DFT results

| formula | space group | method | density of states within about 0.4 eV of the Fermi level [states/eV per atom] |
|---|---|---|---|
| LaYBi | Fmmm | HSE06 | 0.751 |